## hexagonal tantalum aluminum carbide Ta$_3$AlC$_2$ (space group P6$_3$/mmc), Ge substituting for C, 1 in 16
r2SCAN results
density of states N(E) averaged over approximately E$_F$ ± 0.4 eV: 0.206 states/eV per atom

## hexagonal intermetallic YCu$_3$Ga$_2$ (space group P6/mmm), Al substituting for Ga, 1 in 12
HSE06 results
substitution energy: -0.07 eV

## Ag5Al7 (space group Pm), neutral Ag vacancy (site 3 of 4), 24-atom cell
LDA results
density of states N(E) averaged over approximately E$_F$ ± 0.4 eV: 0.309 states/eV per atom

## KIrS2 (space group R3m)
PBEsol results
lowest zone-centre optic mode frequency (negative when imaginary): 104.7 cm⁻¹